Simulation summary

| formula | symmetry | system | theory | remark | highest optical phonon frequency at Γ [cm⁻¹] |
|---|---|---|---|---|---|
| WMoTe4 | - | sheet, -2% biaxial strain in its plane | GGA-PBEsol | without LO-TO splitting | 290 |
| MoTa4C5 | R-3m, rhombohedral | - | PET-OMat-S (machine-learned potential) | without LO-TO splitting | 637 |
| B2 FeCo | - | - | GGA-PBEsol | without LO-TO splitting | 258 |
| cesium hexaiodohafnate (Cs2HfI6) | Fm-3m, cubic | +3% biaxial strain in the (110) plane | r²SCAN | without LO-TO splitting | 151 |